With r2SCANh, we obtain for scheelite-type LaAsO<sub>4</sub> a net magnetic moment of 0.00 μB per atom.